DFT results

HfSe2Zr [Pmmn]; r2SCAN+rVV10; magnetic moment per atom 0.00 μB per atom
B4LiNaO7 [Fdd2]; r2SCAN; incompressibility 67 GPa
ZnAl2GeSe6 [P-4]; r2SCAN+rVV10; energy above the lowest-energy combination of other phases 17 meV/atom; E_coh 3.70 eV atom⁻¹
TlBiTe2 [R-3m]; r2SCAN+rVV10; magnetic moment per atom 0.00 μB per atom